BaZnBiSb (space group I4/mmm) was studied in r2SCAN, where its density equals 7.04 g/cm³, its energy above competing phases equals 7 meV/atom, its cohesive energy equals 2.80 eV/atom and its states at Fermi level equals 0.15 per eV per atom.